| compound | space group | system | theory | remark | result |
|---|---|---|---|---|---|
| the gas-phase dissociative electron attachment e⁻ + Pb(OH)2 → Pb(OH)⁻ + OH | - | - | r2SCAN-D4//ωB97X-D3(BJ) | not checked against measurements | minimum energy thermochemically required for the reaction at 0 K 2.48 eV |
| zinc-blende Ge₀.₅Si₀.₅ | F-43m | Cr-on-Ge substitution | r2SCAN with HSE06 band edges | this method missed its lab check on levels | no-phonon line energy for hole trapping by the defect in charge state -1 0.77 eV |
| a-HfO₂ (6.7 OH/nm²) | - | pivalic acid adsorbed, slab cell with a surface area of 1.19 nm² | r2SCAN+rVV10 | one patch of a glass that a learned potential made | change in the cell's dipole moment on adsorption (positive if its positive end points outward) 0.18 e Å; ΔE_ZPE of adsorption 0.02 eV; harmonic-limit adsorption entropy at 250 °C, 1 bar -192 J/(mol K) |
| hexagonal Ti | P6₃/mmc | (0001) cleavage, fracture between adjacent planes of atoms initially 2.32 Å apart | r²SCAN | in r2SCAN the structure is unstable, or nearly so, even before it's strained; r2SCAN probably overstates the clean faces' magnetism | largest magnetic moment on any atom after rigid separation by 1.4 Å 0.41 Bohr magnetons; largest magnetic moment on any atom after rigid separation by 1.9 Å 0.64 Bohr magnetons; largest magnetic moment on any atom after rigid separation by 2.6 Å 0.73 Bohr magnetons; largest magnetic moment on any atom after rigid separation by 3.6 Å 0.82 Bohr magnetons; maximum atomic moment m_max in the large-separation limit of rigid cleavage 0.83 Bohr magnetons |
| the gas-phase ion-pair formation e⁻ + ZnMe(OAc) → Zn(OAc)⁺ + CH3⁻ + e⁻ | - | - | B2GP-PLYP-D3(BJ)//ωB97X-D3(BJ) | not checked against measurements | minimum energy thermochemically required for the reaction at 0 K 11.08 eV |
| amorphous phase of In-Ga-Zn-O with 2:1:1 cation stoichiometry | - | In atom (bonded to 6 O at 2.08 to 2.60 Å), non-defective cell, melt-quench realization 2 | HSE06 on r2SCAN geometries | such values missed their lab check, which had only other elements; a learned potential made the glass | ¹¹⁵In quadrupolar coupling constant C_Q 109 MHz |
| P21/c monoclinic phase of ZrO₂ with In dopants on 3.12% of cation sites and Ta co-dopants on 3.12% | - | zero external stress, random alloy modelled by one Zr₃₀InTaO₆₄ SQS | r2SCAN+rVV10 | - | density (ρ) 6.023 g/cm3; effective polar phonon frequency 347 cm⁻¹ |
| hydroxylated monoclinic ZrO₂ (-111) facet with 4.5 μ-OH groups per nm² | - | reacted Hf(NEtMe)4 (turned into C12H33HfN4 (with H from the slab, on O and Zr)), at a coverage of 0.75/nm² | r2SCAN on r2SCAN+rVV10 geometries | other products may be lower | adsorbate-induced vacuum level shift relative to the adsorbate-free surface -0.51 eV |